## Na2Pd9Hg (space group P4/mmm), (112) surface
r²SCAN results
work function: 4.05 eV

## cubic Cu3 O12 Pt2 Ta2 (space group Pn-3, #201), (100)-oriented surface
r2SCAN+U results
work function: 6.03 eV